Calculated properties

Task: estimate the GW (G0W0 from r²SCAN) result for ordered BeSn0.5Si0.5As2 (I-4, #82) (+0.8% biaxial strain in the (110) plane).
Answer: calculated band gap 1.3 eV